Within r2SCAN+rVV10, an isolated slab with 6 metal-atom layers built from bulk P42/nmc ZrO2 in the (110) orientation (3.6 × 3.6 × 5.2 Å cell setting, +3% equibiaxial strain, adsorbate-free, no symmetry breaking allowed) (remark: not checked against measurements; keeps its phase only while its symmetry is held; the k-mesh can miss a band edge) is found to have an ionisation energy (mean of both faces) of 7.02 eV, an electron affinity (mean of both faces) of 3.74 eV and a calculated band gap (counting any surface states) of 3.28 eV.
an unsupported 8-cation-layer (011) slab cleaved from ferroelectric o-HfO2 (Pca21) (polar axis along c, 3 HCl adsorbed on each surface per 37 Å² cell) was studied in one-shot HSE06 on r2SCAN+rVV10 orbitals and geometries (remark: this method missed its lab check; it may have no barrier to the lower form; sensitive to the arrangement of H; only metastable; the k-mesh can miss a band edge), where its ionisation energy (from the bulk band edge, polarization's positive face) equals 8.66 eV and its ionisation energy (from the bulk band edge, polarization's negative face) equals 9.24 eV.
Within r2SCAN+rVV10, an isolated slab with 5 metal-atom layers built from bulk P42/nmc Hf0.5Zr0.5O2 in the (110) orientation (pristine surface, alternating planes of hafnium and zirconium, indexed using lattice parameters 3.6, 3.6 and 5.2 Å) (remark: not checked against measurements; the film left that phase as it relaxed, and what it became depends on the search; the k-mesh can miss a band edge) is found to have an ionisation energy (face with the higher vacuum level) of 7.46 eV, an ionisation energy (face with the lower vacuum level) of 7.38 eV, an electron affinity (face with the higher vacuum level) of 3.41 eV, an electron affinity (face with the lower vacuum level) of 3.33 eV and a calculated band gap (counting any surface states) of 4.05 eV.